hybrid DFT (HSE06) gives Ge on Si's site near the interface of SiO2 on Si0.75Ge0.25(001) strained to Si (1.6 Å into the amorphous SiO2 from interface 2, at a site bonded to 4 O) (remark: one site in one model; shallow levels aren't counted) a stable charge state across the Si₀.₇₅Ge₀.₂₅ band gap of 0.00 e.